Computed values

polar Pca2₁ ZrO2 containing Ga on 6.25% of cation sites together with compensating O-site vacancies on 1.56% of O sites, (111) film, biaxial strain ε = -1%, one quasi-random cation arrangement in a Zr30Ga2O63 cell; r2SCAN+rVV10 (remark: not checked against measurements; the polar phase is strongly distorted); mean static relative permittivity at constant strain 32.1; film k value (static, out-of-plane, fixed strain) 31.3; mean high-frequency relative permittivity 4.97; static dielectric constant along the long a axis at fixed strain 20.5; κ along b (static, fixed strain) 30.7; ε_c at fixed strain (static, polar axis) 45.0
t-phase Hf0.5Zr0.5O2 (P42/nmc) with 6.25% Y (cation-site basis) and 1.56% compensating O vacancies (O-site basis), epitaxially strained to the (111) plane of the polar phase at +1% biaxial strain, in its own lowest-energy orientation, single Hf15Zr15Y2O63 SQS; r2SCAN+rVV10 (remark: this method missed its lab check; the tetragonal cell is distorted, and is tetragonal only on average); mean static relative permittivity at constant strain 36.8; out-of-plane static permittivity at fixed strain, fourfold axis about 55° from the film normal 30.1; lowest principal low-frequency permittivity at constant strain, electronic plus ionic 20.1; intermediate principal static κ at fixed strain 37.0; maximum principal value of the clamped static dielectric tensor (constant strain) 53.4
perovskite phase of BaTiO3, (001) film clamped to the lattice of SrMoO3, space group Cm, pseudocubic axes a ≤ b, single domain at 0 K and fixed strain; r2SCAN+rVV10 with PBEsol's Born charges and ε∞ (remark: this method missed its lab check; the cell is polar, so this may be a frozen ferroelectric's response); ⟨ε_s⟩ 97.7; static relative permittivity along the film normal 28.0; static dielectric tensor component ε_aa 133; b-axis static k value 133; ε_c(0) 27.9
polar orthorhombic (Pca21) Hf0.5Zr0.5O2 with La on 3.12% of the cation sites, Al on 3.12% of the cation sites and compensating vacancies on 1.56% of the O sites, stress-free, one quasi-random Hf15Zr15LaAlO63 cell; r2SCAN meta-GGA; mean static relative permittivity at constant strain 23.9; static dielectric constant along the long a axis at fixed strain 21.5; κ along b (static, fixed strain) 24.8; ε_c at fixed strain (static, polar axis) 25.6
rutile phase of TiO2, (100) film at +1% biaxial strain, space group Pnn2, the ideal rutile cell's axes, single domain at 0 K and fixed strain; DFT (PBEsol) (remark: the same calculation in r2SCAN+rVV10 missed its lab check; functionals disagree on whether it's polar; the cell is polar, so this may be a frozen ferroelectric's response; undoped rutile TiO2 comes out much too soft); ⟨ε_s⟩ 346; static relative permittivity along the film normal 259; static dielectric tensor component ε_aa 259; b-axis static k value 385; ε_c(0) 394
monoclinic P21/c phase of Hf0.75Zr0.25O2 with 4.69% uncompensated vacancies on the O sublattice, zero external stress, random alloy modelled by one Hf24Zr8O61 SQS; r2SCAN meta-GGA (remark: not checked against measurements); mean static relative permittivity at constant strain 18.5; mean high-frequency relative permittivity 5.28; lowest principal low-frequency permittivity at constant strain, electronic plus ionic 15.2; intermediate principal static κ at fixed strain 19.2; maximum principal value of the clamped static dielectric tensor (constant strain) 21.1
monoclinic (P21/c) Hf0.5Zr0.5O2 with La on 6.25% of the cation sites and compensating vacancies on 1.56% of the O sites, clamped to the polar phase's (001) plane at +3% biaxial strain, in its own lowest orientation, one quasi-random Hf15Zr15La2O63 cell; DFT-LDA (remark: not checked against measurements); mean static relative permittivity at constant strain 19.6; clamped out-of-plane static permittivity, with the long and twofold axes both in the film plane 21.9; mean high-frequency relative permittivity 5.09; lowest principal low-frequency permittivity at constant strain, electronic plus ionic 16.8; intermediate principal static κ at fixed strain 20.1; maximum principal value of the clamped static dielectric tensor (constant strain) 21.9
monoclinic P21/c HfO2 co-doped with Sc (6.25%) and Nb (6.25%) on the cation sublattice, zero external stress, random alloy modelled by one Hf28Sc2Nb2O64 SQS; DFT-LDA; mean static relative permittivity at constant strain 18.3; lowest principal low-frequency permittivity at constant strain, electronic plus ionic 14.8; intermediate principal static κ at fixed strain 19.1; maximum principal value of the clamped static dielectric tensor (constant strain) 21.1
Dy-doped monoclinic Hf0.5Zr0.5O2 (P21/c) with Dy on 12.5% of cation sites and charge-compensating vacancies on 3.12% of O sites, zero external stress, random alloy modelled by one Hf14Zr14Dy4O62 SQS; DFT (PBEsol); mean static relative permittivity at constant strain 19.1; lowest principal low-frequency permittivity at constant strain, electronic plus ionic 16.5; intermediate principal static κ at fixed strain 19.6; maximum principal value of the clamped static dielectric tensor (constant strain) 21.4
Al-doped monoclinic HfO2 (P21/c) with Al on 6.25% of cation sites and charge-compensating vacancies on 1.56% of O sites, epitaxially strained to the (111) plane of the polar phase at +2% biaxial strain, in its own lowest-energy orientation, single Hf30Al2O63 SQS; r2SCAN meta-GGA (remark: not checked against measurements); mean static relative permittivity at constant strain 20.1; static ε^S_33 in the film frame, long axis at ~55° and twofold axis at ~55° to the film normal, normal within the obtuse monoclinic angle 18.6; mean high-frequency relative permittivity 4.58; lowest principal low-frequency permittivity at constant strain, electronic plus ionic 15.9; intermediate principal static κ at fixed strain 19.4; maximum principal value of the clamped static dielectric tensor (constant strain) 25.1
MgO in the rock-salt structure with Ba occupying 4 of the 16 Mg sites in the cell, one stress-free quasi-random supercell, space group: P1, pseudocubic axes: a ≤ b ≤ c, single domain, temperature: 0 K, strain: fixed; DFT-LDA (remark: the same calculation in r2SCAN+rVV10 missed its lab check; the rock-salt cell is probably only metastable; the rock-salt cell is partly reconstructed; r2SCAN+rVV10 misses the rise in permittivity seen in real (Be,Mg)O films); ⟨ε_s⟩ 16.2; static dielectric tensor component ε_aa 15.3; b-axis static k value 13.7; ε_c(0) 19.6
(Sc, F) co-doped rutile TiO2 with 1 Sc replacing Ti and 1 F replacing O in 16 formula units, Cm symmetry, lowest in energy of the configurations tested, zero-stress cell, axes as in ideal rutile (a ≤ b), single domain at constant strain and 0 K; r2SCAN+rVV10 with PBEsol's Born charges and ε∞ (remark: this method missed its lab check; a very soft mode makes the permittivity uncertain along one axis; functionals disagree on how polar it is; the cell is polar, so this may be a frozen ferroelectric's response; undoped rutile TiO2 comes out much too soft); ⟨ε_s⟩ 468; static dielectric tensor component ε_aa 393; b-axis static k value 393; ε_c(0) 620
tetragonal (P42/nmc) ZrO2 doped with Mo on 12.5% of the cation sites and charge-compensating vacancies on 6.25% of the cation sites, zero external stress, random alloy modelled by one Zr26Mo4O64 SQS; HSE06 hybrid DFT (remark: the same calculation in r2SCAN+rVV10 missed its lab check; the tetragonal cell is distorted, and is tetragonal only on average); mean static relative permittivity at constant strain 32.1; lowest principal low-frequency permittivity at constant strain, electronic plus ionic 25.8; intermediate principal static κ at fixed strain 32.9; maximum principal value of the clamped static dielectric tensor (constant strain) 37.7
polar Pca2₁ Hf0.25Zr0.75O2 containing Sc on 6.25% of cation sites together with compensating O-site vacancies on 1.56% of O sites, zero external stress, random alloy modelled by one Zr23Hf7Sc2O63 SQS; r2SCAN+rVV10; mean static relative permittivity at constant strain 23.8; static dielectric constant along the long a axis at fixed strain 20.5; κ along b (static, fixed strain) 25.0; ε_c at fixed strain (static, polar axis) 25.9
polar o-Hf0.25Zr0.75O2 with 3.12% of the cations replaced by Ce, zero external stress, random alloy modelled by one Zr24Hf7CeO64 SQS; DFT-LDA; mean static relative permittivity at constant strain 24.4; static dielectric constant along the long a axis at fixed strain 21.2; κ along b (static, fixed strain) 26.5; ε_c at fixed strain (static, polar axis) 25.4
anatase cell of 8 TiO2 units with 1 Nd and 1 Ta occupying Ti positions, most stable of the configurations tested, unstressed P1 structure, axes as in ideal anatase with a ≤ b, single-domain constant-strain values at 0 K; r2SCAN+rVV10 with PBEsol's Born charges and ε∞ (remark: this method missed its lab check; the cell is polar, so this may be a frozen ferroelectric's response); ⟨ε_s⟩ 44.8; static dielectric tensor component ε_aa 45.7; b-axis static k value 63.7; ε_c(0) 25.0
tetragonal (P42/nmc) ZrO2 doped with 6.25 at.% Ti (cation basis), epitaxially strained to the (111) plane of the polar phase at +3% biaxial strain, in its own lowest-energy orientation, single Zr30Ti2O64 SQS; DFT-LDA (remark: the same calculation in r2SCAN+rVV10 missed its lab check; the tetragonal cell is distorted, and is tetragonal only on average); mean static relative permittivity at constant strain 41.7; out-of-plane static permittivity at fixed strain, fourfold axis about 55° from the film normal 27.9; lowest principal low-frequency permittivity at constant strain, electronic plus ionic 20.1; intermediate principal static κ at fixed strain 34.3; maximum principal value of the clamped static dielectric tensor (constant strain) 70.7
rutile TiO2–HfO2 with (101) superlattice ordering, P21/c, 2:1 cation planes per period, zero-stress geometry, ideal rutile frame, monodomain, fixed strain, 0 K; r2SCAN+rVV10 with PBEsol's Born charges and ε∞ (remark: this method missed its lab check; the rutile cell can't hold a distortion that may lower it; undoped rutile TiO2 comes out much too soft); ⟨ε_s⟩ 166; cross-plane static dielectric constant κ 77.2; static dielectric tensor component ε_aa 134; b-axis static k value 230; ε_c(0) 134
polar Pca2₁ HfO2 containing In on 6.25% of cation sites together with compensating O-site vacancies on 1.56% of O sites, zero external stress, random alloy modelled by one Hf30In2O63 SQS; HSE06 hybrid DFT; mean static relative permittivity at constant strain 20.5; static dielectric constant along the long a axis at fixed strain 18.1; κ along b (static, fixed strain) 21.8; ε_c at fixed strain (static, polar axis) 21.7
polar orthorhombic ZrO2 whose cation sites are 12.5% Gd and 6.25% Si, with 3.12% of the O sites vacant to compensate, zero external stress, random alloy modelled by one Zr26Gd4Si2O62 SQS; r2SCAN+rVV10 (remark: the polar phase is strongly distorted); mean static relative permittivity at constant strain 34.0; static dielectric constant along the long a axis at fixed strain 22.5; κ along b (static, fixed strain) 28.4; ε_c at fixed strain (static, polar axis) 51.0
HfO2:Ti (6.25 cat%) in the monoclinic P21/c phase, epitaxially strained to the (111) plane of the polar phase at +2% biaxial strain, in its own lowest-energy orientation, single Hf30Ti2O64 SQS; r2SCAN+rVV10 (remark: not checked against measurements); mean static relative permittivity at constant strain 19.7; static ε^S_33 in the film frame, long axis at ~55° and twofold axis at ~55° to the film normal, normal within the obtuse monoclinic angle 20.8; mean high-frequency relative permittivity 4.85; lowest principal low-frequency permittivity at constant strain, electronic plus ionic 15.9; intermediate principal static κ at fixed strain 21.2; maximum principal value of the clamped static dielectric tensor (constant strain) 22.1
tetragonal (P42/nmc) HfO2 with Si on 6.25% of the cation sites, clamped to the polar phase's (001) plane at -2% biaxial strain, in its own lowest orientation, one quasi-random Hf30Si2O64 cell; r2SCAN+rVV10 (remark: this method missed its lab check; the tetragonal cell is distorted, and is tetragonal only on average); mean static relative permittivity at constant strain 25.8; out-of-plane static permittivity at constant strain, with the four-fold axis perpendicular to the film 20.4; lowest principal low-frequency permittivity at constant strain, electronic plus ionic 18.6; intermediate principal static κ at fixed strain 23.5; maximum principal value of the clamped static dielectric tensor (constant strain) 35.3
Hf0.5Zr0.5O2:Si (6.25 cat%) in the monoclinic P21/c phase, epitaxially strained to the (111) plane of the polar phase at -1% biaxial strain, in its own lowest-energy orientation, single Hf15Zr15Si2O64 SQS; r2SCAN+rVV10 (remark: not checked against measurements; the monoclinic phase is strongly distorted); mean static relative permittivity at constant strain 23.7; static relative permittivity perpendicular to the film, strain fixed, long axis ~55° and twofold axis ~55° from the normal, normal in its acute angle 20.9; mean high-frequency relative permittivity 4.64; lowest principal low-frequency permittivity at constant strain, electronic plus ionic 16.2; intermediate principal static κ at fixed strain 23.1; maximum principal value of the clamped static dielectric tensor (constant strain) 31.7
tetragonal (P42/nmc) HfO2 with Fe on 12.5% of the cation sites and compensating vacancies on 3.12% of the O sites, stress-free, one quasi-random Hf28Fe4O62 cell; DFT-LDA (remark: the same calculation in r2SCAN+rVV10 missed its lab check; the tetragonal cell is distorted, and is tetragonal only on average; the gap is narrow, which makes responses unsure); mean static relative permittivity at constant strain 26.3; lowest principal low-frequency permittivity at constant strain, electronic plus ionic 22.9; intermediate principal static κ at fixed strain 26.2; maximum principal value of the clamped static dielectric tensor (constant strain) 29.7
a (111) superlattice of perovskite SrTiO3 and SrHfO3, 2 and 2 cation planes in turn, stress-free, space group Pc, pseudocubic axes a ≤ b ≤ c, single domain at 0 K and fixed strain; DFT (PBEsol) (remark: the same calculation in r2SCAN+rVV10 missed its lab check; omits the quantum motion that keeps real SrTiO3 non-polar); ⟨ε_s⟩ 117; cross-plane static dielectric constant κ 70.2; static dielectric tensor component ε_aa 110; b-axis static k value 120; ε_c(0) 120
ferroelectric Pca21-phase HfO2 with uncompensated V_O (1.56% of O sites), (111)-oriented film, -2% biaxial strain, Hf32O63 supercell; DFT (PBEsol) (remark: not checked against measurements); mean static relative permittivity at constant strain 21.2; film k value (static, out-of-plane, fixed strain) 22.8; mean high-frequency relative permittivity 5.34; static dielectric constant along the long a axis at fixed strain 19.0; κ along b (static, fixed strain) 23.2; ε_c at fixed strain (static, polar axis) 21.5
tetragonal polymorph of ZrO2 (P42/nmc) with 6.25% of its cation sites taken by Al and 6.25% by Ta, epitaxially strained to the (001) plane of the polar phase at -2% biaxial strain, in its own lowest-energy orientation, single Zr28Al2Ta2O64 SQS; r2SCAN meta-GGA (remark: the same calculation in r2SCAN+rVV10 missed its lab check; the tetragonal cell is distorted, and is tetragonal only on average); mean static relative permittivity at constant strain 36.9; static permittivity normal to the film at fixed strain, with its fourfold axis in the film's plane 50.5; lowest principal low-frequency permittivity at constant strain, electronic plus ionic 18.5; intermediate principal static κ at fixed strain 40.6; maximum principal value of the clamped static dielectric tensor (constant strain) 51.8
t-phase Hf0.5Zr0.5O2 (P42/nmc) with 18.8% Er (cation-site basis) and 4.69% compensating O vacancies (O-site basis), zero external stress, random alloy modelled by one Hf13Zr13Er6O61 SQS; r2SCAN+rVV10 (remark: this method missed its lab check; the tetragonal cell is distorted, and is tetragonal only on average; nearer to cubic than to tetragonal); mean static relative permittivity at constant strain 28.9; lowest principal low-frequency permittivity at constant strain, electronic plus ionic 25.9; intermediate principal static κ at fixed strain 26.3; maximum principal value of the clamped static dielectric tensor (constant strain) 34.4
polar orthorhombic (Pca21) Hf0.5Zr0.5O2 with Ce on 6.25% of the cation sites, (111) film at +2% biaxial strain, one quasi-random Hf15Zr15Ce2O64 cell; DFT-LDA (remark: not checked against measurements); mean static relative permittivity at constant strain 26.4; film k value (static, out-of-plane, fixed strain) 25.1; mean high-frequency relative permittivity 5.49; static dielectric constant along the long a axis at fixed strain 22.5; κ along b (static, fixed strain) 28.8; ε_c at fixed strain (static, polar axis) 27.9
MgO/BeO superlattice (rock salt, (001) orientation), 5 and 1 cation planes in turn, stress-free, space group Pmc21, pseudocubic axes a ≤ b, single domain at 0 K and fixed strain; DFT-LDA (remark: not checked against measurements; functionals give different space groups; r2SCAN+rVV10 misses the rise in permittivity seen in real (Be,Mg)O films); ⟨ε_s⟩ 12.5; cross-plane static dielectric constant κ 18.1; static dielectric tensor component ε_aa 9.61; b-axis static k value 9.74; ε_c(0) 18.1
polar Pca2₁ ZrO2 containing Sb on 6.25% of cation sites together with compensating O-site vacancies on 1.56% of O sites, zero external stress, random alloy modelled by one Zr30Sb2O63 SQS; DFT-LDA; mean static relative permittivity at constant strain 25.5; static dielectric constant along the long a axis at fixed strain 22.7; κ along b (static, fixed strain) 27.3; ε_c at fixed strain (static, polar axis) 26.7
polar Pca2₁ ZrO2 containing Zn on 3.12% of cation sites together with compensating O-site vacancies on 1.56% of O sites, zero external stress, random alloy modelled by one Zr31ZnO63 SQS; HSE06 hybrid DFT; mean static relative permittivity at constant strain 24.8; static dielectric constant along the long a axis at fixed strain 20.7; κ along b (static, fixed strain) 26.3; ε_c at fixed strain (static, polar axis) 27.3